First-principles data

Within DFT (r2SCAN), Ba2Cu6P3 (P-62m) is found to have a NN Cu–P separation of 2.27 angstrom and a NN Ba–Cu separation of 3.33 angstrom.
Within r2SCAN+rVV10, CeAcUS6 (P-31c) is found to have a NN U–S separation of 2.61 angstrom, a NN Ce–S separation of 2.71 angstrom and a NN Ac–S separation of 3.00 angstrom.
CuZnSn2As4 (I-4) was studied in r2SCAN+rVV10, where its NN Cu–As separation equals 2.35 angstrom, its NN Zn–As separation equals 2.45 angstrom and its NN Sn–As separation equals 2.62 angstrom.
Within r2SCAN+rVV10, Ba3Ca2Sb4 (C2/m) is found to have a nearest-neighbour spacing d(Sb–Sb) of 2.85 angstrom, a NN Ca–Sb separation of 3.04 angstrom and a NN Ba–Sb separation of 3.43 angstrom.
Rb2LiGaBi2 (Ibam) was studied in r2SCAN+rVV10, where its NN Ga–Bi separation equals 2.83 angstrom, its NN Li–Bi separation equals 3.01 angstrom and its NN Rb–Bi separation equals 3.63 angstrom.
Within DFT (r2SCAN), Li8Rh4O11 (P1) is found to have a NN Li–O separation of 1.91 angstrom and a NN Rh–O separation of 1.95 angstrom.
Within r2SCAN+rVV10, K3BP2 (C2/c) is found to have a NN B–P separation of 1.77 angstrom and a NN K–B separation of 3.03 angstrom.
LaAu2Zn6 (P4/mmm) was studied in DFT (r2SCAN), where its NN Au–Zn separation equals 2.60 angstrom, its nearest-neighbour spacing d(Zn–Zn) equals 2.65 angstrom and its NN La–Au separation equals 3.29 angstrom.